With SevenNet-l3i5 (machine-learned potential), we obtain for Sr at the Ca position (Sr$_{\mathrm{Ca}}$) in Ag$_{2}$CaSe$_{2}$ in P$\bar{3}$m1, No. 164 (site fraction 1/6) a substitution energy E$_{sub}$ of -0.14 eV.
With DFT-r2SCAN, we obtain for La2Pt4Al3Si in C222 an electronic density of states near the Fermi level (within about 0.4 eV) of 0.527 states/eV per atom.